Computed values

Within PBE+D3, Zn4Te2SSe [Amm2, No. 38] (remark: doubtful: it includes the strain energy of another functional's geometry) is found to have an energy relative to the composition-weighted average of Zn4S3Se and Zn4Te3Se in their Amm2 forms of 30.28 meV/atom.